Task: estimate the HSE06 on r2SCAN geometries result for an In atom (bonded to 5 O; to 6 O without the defect; 2.60 Å from the defect) at an O vacancy (charge +2; the missing O was bonded to 3 In and 1 Ga; nearest metals Ga at 2.2 Å, In at 2.2 Å, In at 2.3 Å, In at 2.6 Å and Ga at 3.4 Å) in glassy InGaZnO$_4$ (remark: such values missed their lab check, which had only other elements; a learned potential made the glass; the sign means little, as η is near 1).
Answer: ¹¹⁵In NQCC (C_Q) 308 MHz